Computed values

* indium monophosphide (No. 216), In-core 90° Shockley partial with In on the P site,, Burgers vector 1/6⟨112⟩, line along ⟨110⟩, glide plane (111), core structure: glide set, with the double-period reconstruction, one defect per 16.7 Å of line: HSE06 on r2SCAN geometries (remark: the same calculation in r2SCAN missed its lab check in Si) binding energy to the dislocation (positive = attractive) at a Fermi level 0.82 eV above the VBM 1.98 eV, binding energy to the dislocation (positive = attractive) at a Fermi level 1.35 eV above the VBM 1.55 eV
* carborundum (No. 186), Mo replacing Si at the C-core Frank partial of vacancy type, 4H, 1/4[0001] Burgers vector, ⟨11-20⟩ line, (0001) fault, lowest core configuration found, one defect per 12.3 Å of dislocation line: r²SCAN (remark: this method missed its lab check in Si) dislocation binding energy of the defect with charge 0, positive if attractive 2.35 eV, dislocation binding energy of the defect with charge +1, positive if attractive 2.25 eV
* GaAs (F-43m), Sn on Ga's site at the As core of the 30° Shockley partial, Burgers vector 1/6⟨112⟩, line along ⟨110⟩, glide plane (111), core structure: glide set, with its core atoms paired along the line, one defect per 16.0 Å of line: HSE06 on r2SCAN geometries (remark: the same calculation in r2SCAN missed its lab check in Si; the core shifts or is rebuilt, so it depends on the defects' spacing; includes the potential of a charged line, which depends on the cell) binding energy to the dislocation (positive = attractive) at a Fermi level 0.12 eV above the VBM -0.02 eV, binding energy to the dislocation (positive = attractive) at a Fermi level 0.93 eV above the VBM 0.51 eV
* Rh (Fm-3m), interstitial He at the 1/2⟨110⟩ edge dislocation, Burgers vector 1/2⟨110⟩, line along ⟨112⟩, glide plane (111), one defect per 9.3 Å of line: GGA-PBEsol (remark: the same calculation in r2SCAN missed its lab check in other metals) Eb to the dislocation, positive if attractive 1.73 eV
* Ge (Fd-3m), interstitial N at the 90° Shockley partial, Burgers vector 1/6⟨112⟩, line along ⟨110⟩, glide plane (111), core structure: glide set, with the double-period reconstruction, one defect per 16.1 Å of line: HSE06 on r2SCAN geometries (remark: the same calculation in r2SCAN missed its lab check in Si; the core shifts or is rebuilt, so it depends on the defects' spacing; an electronic state is unsure) dislocation binding energy of the defect with charge -1, positive if attractive 1.99 eV
* elemental tantalum (No. 229), Rh_Ta at the 71° mixed 1/2⟨111⟩ dislocation, dislocation with b = 1/2⟨111⟩ lying along ⟨111⟩ in the (110) slip plane, defect–image distance 8.5 Å along the line: GGA-PBEsol (remark: the same calculation in r2SCAN missed its lab check) Eb to the dislocation, positive if attractive 0.37 eV
* BAs (F-43m), N on As's site at the As core of the 90° Shockley partial, Burgers vector 1/6⟨112⟩, line along ⟨110⟩, glide plane (111), core structure: glide set, with the double-period reconstruction, one defect per 13.5 Å of line: HSE06 on r2SCAN geometries (remark: the same calculation in r2SCAN missed its lab check in Si; includes the potential of a charged line, which depends on the cell) binding energy to the dislocation (positive = attractive) at a Fermi level 0.13 eV above the VBM 1.21 eV, binding energy to the dislocation (positive = attractive) at a Fermi level 0.89 eV above the VBM 2.73 eV
* aluminium nitride (No. 186), substitutional C on the Al site at a pure-edge threading dislocation (b = a), Burgers vector 1/3⟨11-20⟩, line along [0001], glide plane (1-100), core structure: 4 ring, one defect per 10.0 Å of line: r²SCAN (remark: this method missed its lab check in Si; the clean core has a lower form, which was corrected for; the core shifts or is rebuilt, so it depends on the defects' spacing) binding energy to the dislocation (positive = attractive) at a Fermi level 0.56 eV above the VBM 5.33 eV, binding energy to the dislocation (positive = attractive) at a Fermi level 3.09 eV above the VBM 5.51 eV
* elemental silicon (No. 227), substitutional Cu on the Si site at the interstitial-type Frank partial dislocation, Burgers vector 1/3⟨111⟩, line along ⟨110⟩, fault plane (111), core structure: 5/7 ring, with every atom fourfold, one defect per 15.4 Å of line: r²SCAN (remark: this method missed its lab check) binding energy to the dislocation (positive = attractive) at a Fermi level 0.16 eV above the VBM 1.97 eV, binding energy to the dislocation (positive = attractive) at a Fermi level 0.42 eV above the VBM 2.12 eV
* aluminium antimonide (No. 216), Cu_Al substitutional defect at a 30° Shockley partial with Al core, Burgers vector 1/6⟨112⟩, line along ⟨110⟩, glide plane (111), core structure: glide set, with its core atoms paired along the line, one defect per 17.5 Å of line: HSE06 on r2SCAN geometries (remark: the same calculation in r2SCAN missed its lab check in Si) defect–dislocation interaction energy at EF = Eg/2 above the VBM, attraction counted as positive, charge 0 at the core and -2 in bulk 0.33 eV, dislocation binding energy of the defect with charge +1, positive if attractive 1.67 eV, dislocation binding energy of the defect with charge 0, positive if attractive 1.35 eV, dislocation binding energy of the defect with charge -2, positive if attractive -0.08 eV
* gallium(III) antimonide (No. 216), S_Sb substitutional defect at a 90° Shockley partial with Sb core, Burgers vector 1/6⟨112⟩, line along ⟨110⟩, glide plane (111), core structure: glide set, with the double-period reconstruction, one defect per 17.3 Å of line: HSE06 on r2SCAN geometries (remark: the same calculation in r2SCAN missed its lab check in Si; includes the potential of a charged line, which depends on the cell; an electronic state is unsure) binding energy to the dislocation (positive = attractive) at a Fermi level 0.1 eV above the VBM 0.43 eV, binding energy to the dislocation (positive = attractive) at a Fermi level 0.58 eV above the VBM 1.54 eV
* wolfram (No. 229), interstitial helium atom at a ⟨100⟩-type edge dislocation, b = ⟨100⟩, line direction ⟨011⟩, slip plane (011), defect spacing of 8.9 Å along the line: RPBE on PBEsol geometries (remark: the same calculation in r2SCAN missed its lab check) Eb to the dislocation, positive if attractive 3.88 eV
* gallium mononitride (No. 186), Be_Ga at the perfect basal screw dislocation, Burgers vector 1/3⟨11-20⟩, line along ⟨11-20⟩, core structure: shuffle set, in the middle of a six-membered ring, one defect per 12.7 Å of line: dielectric-dependent r2SCAN hybrid on r2SCAN geometries (remark: the same calculation in r2SCAN missed its lab check in Si) dislocation binding energy of the defect with charge -1, positive if attractive 0.86 eV